DFT results

DFT-r2SCAN run on CoGa2Al (space group Cmmm, orthorhombic) finished: net spin moment = 0.00 μB/atom
r2SCANh run on Mg11As4Se5 (space group I-4m2, tetragonal) finished: net spin moment = 0.00 μB/atom